Computed values

rhombohedral perovskite lanthanum gallate, +1.5% (0001) biaxial strain
functional: DFT (PBEsol)
unit-cell parameter a: 5.609 Å
c lattice constant: 13.14 Å
ρ: 7.140 g/cm3
average distance from each atom to its closest neighbor: 2.078 Å
min. La–1NN distance: 2.413 Å
longest La bond length in the first coordination shell: 2.413 Å
lab value: unstrained LaGaO3 (high-temperature, LaAlO3 type, R-3c): a = 5.579, c = 13.54 Å (high-temperature phase, hexagonal axes); unstrained LaGaO3 (perovskite, Pnma): density = 7.208 g/cm³ (from unit-cell volume)

tetragonal RuCo4Si10 (space group I4/mmm), -1% (001) biaxial strain
functional: DFT (PBE)
unit-cell parameter a: 3.739 Å
c lattice constant: 28.28 Å
ρ: 5.189 g/cm3
average distance from each atom to its closest neighbor: 2.320 Å
min. Si–1NN distance: 2.301 Å
longest Si bond length in the first coordination shell: 2.721 Å